Simulation summary

Compound, Symmetry, System, Functional, Remark, Result
CoFe₃In₄Ti₈, No. 1, -, HSE06, doubtful: it includes the strain energy of another functional's geometry, alloy formation enthalpy from the C2/m parent compounds Ti₂CoIn and Ti₂FeIn 14.68 meV per atom
La₂O₂Sb, No. 139, -, OFR2, -, electronic density of states near the Fermi level (within about 0.2 eV) 0.181 states/eV per atom
TaVPt14, P4/mmm, "neutral V-on-Pt antisite (site 1 of 5), 32-atom cell, from the pure elements", PBEsol, -, formation energy -1.37 eV
Au₂La₃Si₄(001) surface, No. 12, 8.3-Å-thick slab, v2-sregTM, -, vacuum work function 3.93 eV
FeMo₂Ta₃, No. 123, -, PBEsol, -, compression modulus 242 GPa
Co₄Mn(110) surface, No. 87, 7.7-Å-thick slab, PBEsol, -, calculated band gap Eg 0.00 eV
Cs2CaMnF6, Fm-3m, "neutral Cs vacancy, 30-atom cell", LDA, -, net spin magnetisation per cell 14 μ_B; maximum site-projected spin moment 4.762 μ_B
Sr-åkermanite (MgO₇Si₂Sr₂), No. 113, -, PBEsol, -, average electron effective mass 0.44 m0